Calculated properties

At the r²SCAN level, Ag₂F₂O₆Se₂Zr (Cmce, #64) shows a number of 2p electrons per oxygen atom in filled states of 4.9, a normalized first moment of the occupied O 2p projected density of states about the VBM of -3.85 eV, a number of 2p electrons per fluorine atom in filled states of 5.6 and a normalized first moment of the occupied F 2p projected density of states about the VBM of -4.56 eV.

According to r²SCAN, NaCa3OsO6 (R-3c) has a number of 5d electrons per osmium atom in filled states of 5.3, a normalized first moment of the occupied Os 5d projected density of states about the VBM of -4.39 eV, a number of 2p electrons per oxygen atom in filled states of 5.2 and a normalized first moment of the occupied O 2p projected density of states about the VBM of -3.23 eV.

According to r²SCAN, intermetallic FeCo₂Rh₉ (P4/mmm, #123) has a number of 3d electrons per iron atom in filled states of 6.4, an iron 3d band centre (filled states only, Fermi level at zero) of -3.54 eV, a number of 3d electrons per cobalt atom in filled states of 7.5, a cobalt 3d band centre (filled states only, Fermi level at zero) of -3.13 eV, a number of 4d electrons per rhodium atom in filled states of 8.2 and a rhodium 4d band centre (filled states only, Fermi level at zero) of -2.92 eV.

At the r²SCAN+rVV10 level, NbHBr6 (P-1) shows a number of 4d electrons per niobium atom in filled states of 3.6, a number of 1s electrons per hydrogen atom in filled states of 0.6, a normalized first moment of the occupied H 1s projected density of states about the VBM of -5.65 eV, a number of 4p electrons per bromine atom in filled states of 5.2 and a normalized first moment of the occupied Br 4p projected density of states about the VBM of -1.84 eV.

At the r²SCAN+rVV10 level, cesium potassium lithium antimonide (CsKLi₄Sb₂) (Pmm2, #25) shows a number of 5p electrons per cesium atom in filled states of 6.0, a normalized first moment of the occupied Cs 5p projected density of states about the VBM of -9.47 eV, a number of 3p electrons per potassium atom in filled states of 6.0, a normalized first moment of the occupied K 3p projected density of states about the VBM of -15.18 eV, a number of 5s electrons per antimony atom in filled states of 1.7 and a normalized first moment of the occupied Sb 5s projected density of states about the VBM of -8.05 eV.

According to r²SCAN, Y3RhPt2ZnSn2 (Amm2) has a number of 3d electrons per zinc atom in filled states of 10, a zinc 3d band centre (filled states only, Fermi level at zero) of -7.03 eV, a number of 5s electrons per tin atom in filled states of 1.4, a tin 5s band centre (filled states only, Fermi level at zero) of -7.88 eV, a number of 5p electrons per tin atom in filled states of 2.9 and a tin 5p band centre (filled states only, Fermi level at zero) of -3.04 eV.

According to r²SCAN, intermetallic YNi₂Al (R3̄m, #166) has a number of 4d electrons per yttrium atom in filled states of 2.1, an yttrium 4d band centre (filled states only, Fermi level at zero) of -2.40 eV, a number of 3d electrons per nickel atom in filled states of 8.9, a nickel 3d band centre (filled states only, Fermi level at zero) of -1.92 eV, a number of 3p electrons per aluminum atom in filled states of 2.5 and an aluminum 3p band centre (filled states only, Fermi level at zero) of -2.98 eV.

At the r²SCAN level, Zr3Ir2PdZn2Al (Amm2) shows a number of 4d electrons per zirconium atom in filled states of 3.1, a zirconium 4d band centre (filled states only, Fermi level at zero) of -2.56 eV, a number of 5d electrons per iridium atom in filled states of 8.1, an iridium 5d band centre (filled states only, Fermi level at zero) of -3.15 eV, a number of 4d electrons per palladium atom in filled states of 9.4 and a palladium 4d band centre (filled states only, Fermi level at zero) of -3.69 eV.

According to r²SCAN, intermetallic Rh₃InAl₂ (P4/mmm, #123) has a number of 3p electrons per aluminum atom in filled states of 2.0 and an aluminum 3p band centre (filled states only, Fermi level at zero) of -4.42 eV.

According to r²SCAN+rVV10, C15H17N3O3S (P-1) has a number of 2p electrons per nitrogen atom in filled states of 3.5, a normalized first moment of the occupied N 2p projected density of states about the VBM of -5.77 eV, a number of 3p electrons per sulfur atom in filled states of 4.4 and a normalized first moment of the occupied S 3p projected density of states about the VBM of -1.61 eV.

According to r²SCAN+rVV10, GeHgSe (P3m1, #156) has a number of 5d electrons per mercury atom in filled states of 10, a normalized first moment of the occupied Hg 5d projected density of states about the VBM of -6.32 eV, a number of 4s electrons per germanium atom in filled states of 1.8, a normalized first moment of the occupied Ge 4s projected density of states about the VBM of -7.37 eV, a number of 4p electrons per germanium atom in filled states of 2.2 and a number of 4p electrons per selenium atom in filled states of 4.3.

At the r²SCAN level, vanadium rhodium germanide (V₆RhGe) (Pm3̄, #200) shows a number of 4p electrons per germanium atom in filled states of 3.2 and a germanium 4p band centre (filled states only, Fermi level at zero) of -4.04 eV.

According to r²SCAN, Ag₂GeS₃ (Cmc2₁, #36) has a number of 4d electrons per silver atom in filled states of 9.8, a normalized first moment of the occupied Ag 4d projected density of states about the VBM of -3.11 eV, a number of 4s electrons per germanium atom in filled states of 1.2, a normalized first moment of the occupied Ge 4s projected density of states about the VBM of -10.62 eV, a number of 4p electrons per germanium atom in filled states of 2.2 and a number of 3p electrons per sulfur atom in filled states of 4.7.

At the r²SCAN+U+rVV10 level, cesium copper mercury chloride (Cs₃Cu₂HgCl₉) (P3̄m1, #164) shows a number of 3p electrons per chlorine atom in filled states of 5.6 and a chlorine 3p band centre (filled states only, Fermi level at zero) of -2.06 eV.

According to r²SCAN+U, lithium lutetium copper fluoride (LiLuCu₂F₈) (I422, #97) has a number of 2p electrons per fluorine atom in filled states of 5.7 and a normalized first moment of the occupied F 2p projected density of states about the VBM of -2.40 eV.

At the r²SCAN level, intermetallic NdBe₁₃ (Fm3̄c, #226) shows a number of 5d electrons per neodymium atom in filled states of 2.1 and a neodymium 5d band centre (filled states only, Fermi level at zero) of -2.48 eV.

At the r²SCAN+rVV10 level, potassium silver barium chloride (KAgBaCl₄) (P2₁/m, #11) shows a number of 3p electrons per potassium atom in filled states of 6.0, a normalized first moment of the occupied K 3p projected density of states about the VBM of -12.38 eV, a number of 4d electrons per silver atom in filled states of 9.9, a normalized first moment of the occupied Ag 4d projected density of states about the VBM of -2.00 eV, a number of 5p electrons per barium atom in filled states of 6.0 and a normalized first moment of the occupied Ba 5p projected density of states about the VBM of -11.58 eV.

According to r²SCAN, calcium platinum oxide (CaPt₂O₄) (P4₂/mmc, #131) has a number of 5d electrons per platinum atom in filled states of 8.0, a platinum 5d band centre (filled states only, Fermi level at zero) of -3.62 eV, a number of 2p electrons per oxygen atom in filled states of 4.9 and an oxygen 2p band centre (filled states only, Fermi level at zero) of -3.63 eV.

At the r²SCAN+rVV10 level, C₁₆H₂₈N₂O₄ (P1̄, #2) shows a number of 2p electrons per carbon atom in filled states of 2.8, a normalized first moment of the occupied C 2p projected density of states about the VBM of -5.74 eV, a number of 1s electrons per hydrogen atom in filled states of 0.7, a normalized first moment of the occupied H 1s projected density of states about the VBM of -5.99 eV, a number of 2p electrons per oxygen atom in filled states of 4.5 and a normalized first moment of the occupied O 2p projected density of states about the VBM of -4.52 eV.

According to r²SCAN, La5Fe2Ag (I4/mcm) has a number of 4d electrons per silver atom in filled states of 9.7 and a silver 4d band centre (filled states only, Fermi level at zero) of -5.02 eV.

According to r²SCAN, B20 CoGe (P213) has a number of 3d electrons per cobalt atom in filled states of 8.0, a cobalt 3d band centre (filled states only, Fermi level at zero) of -2.05 eV, a number of 4s electrons per germanium atom in filled states of 1.4, a germanium 4s band centre (filled states only, Fermi level at zero) of -9.71 eV, a number of 4p electrons per germanium atom in filled states of 2.8 and a germanium 4p band centre (filled states only, Fermi level at zero) of -5.05 eV.

According to r²SCAN, BaAu6Sb2 (P4/mmm) has a number of 5p electrons per antimony atom in filled states of 3.9 and an antimony 5p band centre (filled states only, Fermi level at zero) of -3.54 eV.

At the r²SCAN level, intermetallic SrCaPd (Pnma, #62) shows a number of 4d electrons per palladium atom in filled states of 9.7 and a palladium 4d band centre (filled states only, Fermi level at zero) of -2.81 eV.

At the r²SCAN level, BC₃Y₃ (P4/mmm, #123) shows a number of 4d electrons per yttrium atom in filled states of 1.8, a number of 2p electrons per boron atom in filled states of 2.3, a number of 2p electrons per carbon atom in filled states of 3.4 and a carbon 2p band centre (filled states only, Fermi level at zero) of -2.46 eV.